DFT results

r2SCAN run on La4Zn3Sn (space group R-3m) finished: hyperbolic bandwidth = 0.00 eV, average interband ε₂ between 800 and 2500 nm = 36
r2SCAN run on Ca2CuAu4Ga3 (space group P-4m2, #115) finished: hyperbolic bandwidth = 0.00 eV, average interband ε₂ between 800 and 2500 nm = 33
r2SCAN run on CoRh3 (space group P6_3/mmc, #194) finished: hyperbolic bandwidth = 0.00 eV, average interband ε₂ between 800 and 2500 nm = 77
r2SCAN run on BaSrCa2Pd (space group P4/mmm) finished: hyperbolic bandwidth = 0.00 eV, average interband ε₂ between 800 and 2500 nm = 24
r2SCAN run on NiPdAs (space group Pnma, #62) finished: hyperbolic bandwidth = 0.00 eV, average interband ε₂ between 800 and 2500 nm = 35
r2SCAN run on BaLaAu2Zn2 (space group P-3m1) finished: hyperbolic bandwidth = 0.00 eV, average interband ε₂ between 800 and 2500 nm = 40
r2SCAN run on Mg8Pt2Ge (space group C2/m, #12) finished: hyperbolic bandwidth = 0.00 eV, average interband ε₂ between 800 and 2500 nm = 42
r2SCAN run on Ni5InAs (space group P4/mmm, #123) finished: hyperbolic bandwidth = 0.00 eV, average interband ε₂ between 800 and 2500 nm = 62
r2SCAN run on Zr4CoAu (space group P4/mcc, #124) finished: hyperbolic bandwidth = 0.00 eV, average interband ε₂ between 800 and 2500 nm = 61
r2SCAN run on RhZn13 (space group C2/m, #12) finished: hyperbolic bandwidth = 0.00 eV, average interband ε₂ between 800 and 2500 nm = 40
r2SCAN run on CaAg2Ga4 (space group C2/m) finished: hyperbolic bandwidth = 0.00 eV, average interband ε₂ between 800 and 2500 nm = 46
r2SCAN run on Co2Ni9Zn (space group P4/mmm) finished: hyperbolic bandwidth = 0.00 eV, average interband ε₂ between 800 and 2500 nm = 46
r2SCAN run on Ca2Zn5Ge (space group Cmcm, #63) finished: hyperbolic bandwidth = 0.00 eV, average interband ε₂ between 800 and 2500 nm = 43
r2SCAN run on Y3P2S (space group P-3m1, #164) finished: hyperbolic bandwidth = 0.00 eV, average interband ε₂ between 800 and 2500 nm = 3.3
r2SCAN run on V2RuN (space group P63/mmc) finished: hyperbolic bandwidth = 0.00 eV, average interband ε₂ between 800 and 2500 nm = 60
r2SCAN run on Sc2Rh3In (space group P4/mmm) finished: hyperbolic bandwidth = 0.00 eV, average interband ε₂ between 800 and 2500 nm = 45
r2SCAN+rVV10 run on La6Si2Te3Se (space group C2/m) finished: hyperbolic bandwidth = 0.00 eV, average interband ε₂ between 800 and 2500 nm = 5.2
r2SCAN run on La2Mg4IrAg (space group Amm2, #38) finished: hyperbolic bandwidth = 0.00 eV, average interband ε₂ between 800 and 2500 nm = 35
r2SCAN run on Ba4MgZn3 (space group P4/mmm, #123) finished: hyperbolic bandwidth = 0.00 eV, average interband ε₂ between 800 and 2500 nm = 22
r2SCAN run on Ca2Pt2Zn3Ga (space group Cm, #8) finished: hyperbolic bandwidth = 0.00 eV, average interband ε₂ between 800 and 2500 nm = 38
r2SCAN run on BaIrGe3 (space group I4mm, #107) finished: hyperbolic bandwidth = 0.00 eV, average interband ε₂ between 800 and 2500 nm = 40
r2SCAN run on BaMgZnIn2 (space group I-4m2, #119) finished: hyperbolic bandwidth = 0.00 eV, average interband ε₂ between 800 and 2500 nm = 19
r2SCAN run on Mg4PdAg2Au (space group R-3m, #166) finished: hyperbolic bandwidth = 0.00 eV, average interband ε₂ between 800 and 2500 nm = 24
r2SCAN run on SrPt2In2 (space group C2/m) finished: hyperbolic bandwidth = 0.00 eV, average interband ε₂ between 800 and 2500 nm = 42